Computed values

Zr2AgIn (I4/mmm) by r2SCAN => hydrostatic bulk modulus 91.3 GPa
tetragonal BiGa2Se4 (P4/nnc) by r²SCAN+rVV10 => hydrostatic bulk modulus 25.0 GPa